DFT results

Task: estimate the r2SCAN result for In3Ga4AlAs8 [Cm].
Answer: unit-cell edge length a 27.05 Å, unit-cell edge length b 4.121 Å and c 7.154 Å

Q: What does r²SCAN+SOC give for Sc9Bi3CN2 [P-3m1]?
A: The atomic volume is 18.3 Å^3/atom.

Task: estimate the PBEsol result for a Pb dopant on an As site (Pb_As) in tetragonal TaAs [I41md] (1 out of 18).
Answer: calculated energy gap between occupied and unoccupied states 0.000 eV

Q: What does HSE06 give for a neutral Ir-on-Mg antisite defect (Ir_Mg) in cubic Ir4YMg [F-43m] (24-atom supercell, referenced to the pure elements) (remark: doubtful: it includes the strain energy of another functional's geometry)?
A: The ΔE_f is 2.68 eV.

Task: estimate the r2SCAN result for a neutral Ru-site vacancy (V_Ru) (site 4 of 4) in tetragonal Al6NiIrRu4 [P4mm] (48-atom supercell, referenced to the pure elements).
Answer: ΔE_f 1.50 eV

Task: estimate the r²SCAN+rVV10 result for a sheet of NbFe2Te3 [P21/m] (2 layers).
Answer: magnetization M 0.78 μ_B/atom

Q: What does r²SCAN+D3(BJ) give for triclinic Zr2Hf4S3 [P-1]?
A: The ΔE_f is -1.25 eV per atom.

Task: estimate the TM result for Sb3AsTe3 [C2/m].
Answer: density of states within about 0.4 eV of the Fermi energy 0.185 states/eV per atom

Q: What does r2SCAN give for a neutral Mg-on-vanadium antisite defect (Mg_V) (site 4 of 4) in monoclinic V4MgO8 [Pm] (26 atoms/cell)?
A: The density of states within about 0.4 eV of the Fermi energy is 0.314 states/eV per atom, the spin polarisation near the Fermi level is 99.99 %, the total spin moment m_s of the cell is 9 μB and the maximum local spin moment is 1.297 μB.

Task: estimate the B1WC result for trigonal ordered In0.125Ga0.75Al0.125N [P3m1].
Answer: calculated largest eigenvalue gap in the neighborhood of the Fermi level 2.059 eV and calculated energy gap between occupied and unoccupied states 2.059 eV

Task: estimate the SevenNet-l3i5 (machine-learned potential) result for a Zn dopant on a Ga site (Zn_Ga) (4-fold site) in orthorhombic Ga2Au2Y [Cmme] (1 out of 12).
Answer: substitution energy E_sub 0.12 eV

Q: What does HSE06 give for the rhombohedral CrLaAs2(11-20) surface [R-3m] (film 6.0 angstroms in thickness)?
A: The density of states within about 0.2 eV of the Fermi energy is 0.236 states/eV per atom, the spin polarisation near the Fermi level is 37.15 % and the maximum local spin moment is 3.641 μB.

Task: estimate the HSE06 result for monoclinic Ti2Hf2Sr4O11 [Pm].
Answer: density of states within about 0.4 eV of the Fermi energy 0.074 states/eV per atom

Task: estimate the r2SCAN result for a (001) slab of ullmannite (NiSbS) (film 5.9 angstroms in thickness).
Answer: electron work function 4.68 eV

Q: What does r2SCAN give for the monoclinic ordered Tl2S0.5Se0.5(010) surface [C2/m] (film 4.4 angstroms in thickness)?
A: The calculated min. direct gap is 1.434 eV.

Q: What does r²SCAN+D3(BJ)-ATM give for monoclinic TaSc2B2 [C2/c]?
A: The atomic volume is 16.1 Å^3/atom.

Task: estimate the HSE06 result for Zr4MoIn3 [P4/mmm].
Answer: density of states within about 0.4 eV of the Fermi energy 0.499 states/eV per atom

Task: estimate the r2SCAN result for an In dopant on a Mn site (In_Mn) (12-fold site) in antiperovskite Mn4N [Pm-3m] (1 out of 32).
Answer: unit-cell edge length a 3.983 Å, average distance from the dopant site to its 12 nearest neighbors 2.844 Å and volume change per atom 0.087 %

Q: What does SOGGA11 give for a neutral H interstitial (H_i) in tetragonal Ni4Pt [I4/m] (30 atoms/cell)?
A: The density of states within about 0.4 eV of the Fermi energy is 1.558 states/eV per atom, the spin polarisation near the Fermi level is -48.31 %, the total spin moment m_s of the cell is 16.13 μB and the maximum local spin moment is 0.644 μB.

Q: What does HSE06 give for the orthorhombic Zn3Sr(100) surface [Pmmn] (film 10.7 angstroms in thickness) (remark: doubtful: it includes the strain energy of another functional's geometry)?
A: The surface formation energy is 0.79 J/m2.

Task: estimate the HSE06 result for the trigonal Cu3Ni2Pt(11-20) surface [P3m1] (film 6.5 angstroms in thickness) (remark: doubtful: it includes the strain energy of another functional's geometry).
Answer: surface formation energy 1.56 J/m2

Task: estimate the MACE-MPA-0 (machine-learned potential) result for the rhombohedral Co6NbTa6(10-11) surface [R-3m] (film 12.6 angstroms in thickness).
Answer: surface formation energy 2.72 J/m2

Q: What does HSE06 give for the monoclinic V2BaO6(010) surface [C2/m] (film 5.6 angstroms in thickness)?
A: The E_vac − E_VBM is 8.17 eV.

Q: What does HSE06 give for InVSe2 [P-6m2] (remark: doubtful: it includes the strain energy of another functional's geometry)?
A: The ΔE_f is -0.64 eV per atom.

Task: estimate the HSE06 result for the orthorhombic Ca2SrTe3(010) surface [Immm] (film 6.4 angstroms in thickness).
Answer: calculated E_gap 2.84 eV

Task: estimate the PBEsol+DMFT result for the hexagonal PtMnGe(11-20) surface [P-6m2] (film 10.6 angstroms in thickness).
Answer: largest screened d-shell local moment in the paramagnetic phase 3.730 μB and maximum equal-time d-shell moment 3.852 μB

Task: estimate the r2SCAN result for the orthorhombic GaPd5Pt6(001) surface [Immm] (film 5.8 angstroms in thickness).
Answer: density of states within about 0.2 eV of the Fermi energy 1.258 states/eV per atom

Q: What does MS0 give for an Au dopant on a Ge site (Au_Ge) in beta-Ge3N4 (1 out of 18) (remark: doubtful: it includes the strain energy of another functional's geometry)?
A: The substitution energy E_sub is 7.03 eV.

Q: What does HISS give for Y substituting for Sr in Sr2CaPd4In3 [C222] (1 in 6)?
A: The density of states within about 0.4 eV of the Fermi energy is 0.439 states/eV per atom.

Q: What does vdW-DF3-opt2 give for the (10-10) surface of Ti3Co2Au3 [P-62m] (11.8 Å film)?
A: The electron work function is 4.33 eV.

Q: What does r²SCAN+rVV10 give for rhombohedral Mo4W2TaTi [R-3m]?
A: The ΔE_f is -0.13 eV per atom.

Task: estimate the r2SCAN result for a Pt dopant on a Ni site (Pt_Ni) (8-fold site) in CaCu5-type Ni5Yb (1 out of 30) (remark: doubtful: it includes the strain energy of another functional's geometry).
Answer: substitution energy E_sub -0.96 eV